Ni6Fe (space group R-3), (10-11)-oriented surface, 8.2 Å film by r2SCAN => work function 4.4 eV